Computed values

PET-OMAD-S (machine-learned potential) run on rhombohedral Ti4PdPt3SnSi3 (No. 160) finished: polycrystalline shear wave velocity = 2.715 km s⁻¹, θ_D^el = 350.4 K
MACE-MPA-0+D3(BJ) (machine-learned potential) run on triclinic Cd5Hg3SSeTe6 (No. 1) finished: polycrystalline shear wave velocity = 1.381 km s⁻¹, θ_D^el = 144.4 K